Formula; Space group; System; Functional; Result
HoCo2Si2; I4/mmm; -; r2SCAN; electrical resistivity at 300 K 13.0 μΩ·cm
rhombohedral indium monosulfide; R-3m; temperature: 600 K; r²SCAN+rVV10; "median speed of the phonons responsible for heat conduction along the easiest heat-flow direction 1.5 km/s; median phonon lifetime (heat-carrying modes, κ_max direction) 14 ps"
Cs4CaMg3F12; R-3m; at 600 K; r2SCAN; "lattice thermal conductivity κL in the a direction 0.96 W/(m·K); lattice contribution to the b-axis thermal conductivity 0.96 W/(m·K); c-axis lattice thermal conductivity 1.5 W/(m·K)"
orthorhombic Ca1 Ir1 Sn2; Cmcm; -; PBEsol + SOC; highest phonon energy ħω_max 26 meV